First-principles data

AgCuIn4 [I422], (100) surface, 13.7 Å film by PBE+D3(BJ) → DOS within ~0.2 eV of EF 0.446 states/eV per atom
calcium beryllium germanide CaBe2Ge2 [No. 129] by GGA-PBEsol → DOS within ~0.4 eV of EF 0.154 states/eV per atom